Y6Ir2O in P21/c was studied in r2SCAN, where its formation energy per atom equals -1.22 eV atom⁻¹.
Ti2B16ON16(BO3)2 in P-3 was studied in r2SCAN, where its formation energy per atom equals -1.75 eV atom⁻¹.
ordered Hg0.2Zn0.8Te in R3m was studied in r2SCAN+rVV10, where its formation energy per atom equals -0.45 eV atom⁻¹.
Within HSEsol, Tl2Mg12Zn12Te13Se13 in P1 is found to have a formation energy per atom of -0.90 eV atom⁻¹.
Within r2SCAN+rVV10, Na7CaSi8O7N9 in P1 is found to have a formation energy per atom of -1.89 eV atom⁻¹.
Within r2SCAN, Be8Sn5Se10Cl16 in P-1 is found to have a formation energy per atom of -1.16 eV atom⁻¹.
Rb6Ta5V5O28 in Pm was studied in r2SCAN, where its formation energy per atom equals -2.75 eV atom⁻¹.
Within r2SCAN, WPt3 in R-3m is found to have a formation energy per atom of -0.14 eV atom⁻¹.
La2NiSn6 in Fm-3m was studied in r2SCAN, where its formation energy per atom equals -0.43 eV atom⁻¹.
PbSO3F4 in P213 was studied in r2SCAN, where its formation energy per atom equals -1.60 eV atom⁻¹.
Within r2SCAN+rVV10, KBiS2 in R-3m is found to have a formation energy per atom of -0.95 eV atom⁻¹.
Within r2SCAN, Gd2GaHf3N3 in Cmcm is found to have a formation energy per atom of -1.46 eV atom⁻¹.
Sr4PtO6 in R-3c was studied in r2SCAN, where its formation energy per atom equals -2.49 eV atom⁻¹.
Within PBEsol, SrLaCoCuGe2N2 in Pmm2 is found to have a formation energy per atom of -0.68 eV atom⁻¹.
Within r2SCAN, Cu2AuZn2 in I4/mmm is found to have a formation energy per atom of -0.13 eV atom⁻¹.
Within r2SCAN, Pb3SnO5 in Pmc21 is found to have a formation energy per atom of -1.41 eV atom⁻¹.